At the B3LYP-D4/C-PCM with no outer waters level, La(H2O)9³⁺ (aq) (tricapped trigonal prismatic, singlet) shows a shortest La–OH2 bond length of 2.641 angstrom and a greatest lanthanum–oxygen bond length to an aqua ligand of 2.664 angstrom.